| crystal | method | remark | result |
|---|---|---|---|
| monolayer PtS2 on Pt(100) | r2SCAN+rVV10 | - | unrelaxed interfacial cleavage energy 1.903 J m-2; monolayer–substrate separation 2.08 Å; work function Φ of the contact 5.818 eV; vacuum level shift on adding the 2D layer -0.436 eV |
| PtBi$_2$/CdZnTe$_2$(110) interface | r2SCAN | - | specific interfacial energy 0.78 J m-2 |
| tetragonal Ta$_2$B(101)/cubic CsHgF$_3$(100) interface | r2SCAN+rVV10 | this method failed a lab check: work of separation | work of separation W$_{sep}$ 4.27 J m-2 |
| tetragonal SrS$_2$(112)/tetragonal Bi$_2$O$_2$Se(103) interface | r2SCAN+rVV10 | - | work of separation W$_{sep}$ 0.81 J m-2; closest atomic contact across the interface 2.41 Å; interfacial dipole shift -0.44 eV |
| Sn/amorphous SiO$_2$ gate stack | r2SCAN | a learned potential made the glass | effective work function (EWF) 4.128 eV; work function of the metal surface exposed by separating the interface 4.244 eV; work of separation with slabs frozen at the interface geometry 0.037 J m-2 |
| Ir(111)/M′-fergusonite-type YTaO$_4$(010) | r2SCAN+rVV10 | this method failed a lab check: a work of adhesion's change between two substrates | work of separation W$_{sep}$ 0.79 J m-2; work of adhesion (capped at twice the metal surface energy) 0.79 J m-2; angle of contact 137 degrees |
| tetragonal Ga$_2$AsP(112) [zincblende (110)] grown on tetragonal AlInP$_2$(112) [zincblende (110)], coincidence cell 2 | r2SCAN+rVV10 | not checked against measurements | hole barrier from Ga$_2$AsP into AlInP$_2$ 0.41 eV; electron barrier from AlInP$_2$ into Ga$_2$AsP -0.01 eV |
| interface of Ga$_{0.25}$In$_{0.75}$P with Ga$_{0.375}$Al$_{0.625}$As, strained to In$_{0.125}$Ga$_{0.875}$As (001) | HSE06 + spin-orbit coupling | - | electron barrier from Ga0.25In0.75P into Ga0.375Al0.625As 0.416 eV; hole barrier from Ga0.25In0.75P into Ga0.375Al0.625As -0.111 eV; theoretical E$_g$(Ga0.25In0.75P) 1.594 eV; theoretical E$_g$(Ga0.375Al0.625As) 1.898 eV |
| P21/c Pb2O3(100) on I4mm BaSrTi2O6(100) [perovskite (110)] | r2SCAN+rVV10 with HSE06 band edges | - | hole barrier from Pb$_2$O$_3$ into BaSrTi$_2$O$_6$ 1.20 eV; electron barrier from BaSrTi$_2$O$_6$ into Pb$_2$O$_3$ -0.11 eV |
| α-SrBr$_2$(110)/rhombohedral RbSmSe$_2$(0001) interface | r2SCAN+rVV10 | - | work of separation W$_{sep}$ 0.53 J m-2; closest atomic contact across the interface 3.03 Å; interfacial dipole shift 2.59 eV |
| NiZn/diamond(001) interface | r2SCAN with HSE06 band edges | this method failed its lab check | n-type barrier height 4.49 eV; p-type barrier height 0.81 eV |
| PdSi on α-Ga2O3(11-20) | r2SCAN with HSE06 band edges | this method failed its lab check | n-type barrier height 0.77 eV; p-type barrier height 3.86 eV |